Formula, Space group, Case, Theory, Result, experimental value
NaS4I, I41/amd, -, DFT-PBEsol, calculated band gap Eg 0.00 eV, -
zinc-blende CdTe, F-43m, +1% biaxial strain in the (001) plane, PET-OMAD-S (machine-learned potential), frequency of the lowest Γ-point optical mode (negative values denote imaginary frequencies) 141.0 cm-1; isotropic average of the lattice thermal conductivity tensor at room temperature 6.872 W/m-K; κL perpendicular to c at room temperature 6.911 W/m-K; c-axis lattice thermal conductivity at room temperature 6.796 W/m-K; average lattice thermal conductivity of the isotopically pure crystal at room temperature 7.029 W/m-K, "unstrained CdTe (F-43m): thermal conductivity = 6.28 W/(m K), thermal conductivity = 0.06 W/(cm K), or 6 W/(m K) (300 K); unstrained CdTe (zincblende, F-43m): thermal conductivity = 0.06 W/(cm K), or 6 W/(m K)"